Compound	Symmetry	Functional	Theoretical bandgap energy [eV]
ZrAl2BaO6	P-3m1, no. 164	rSCAN	2.57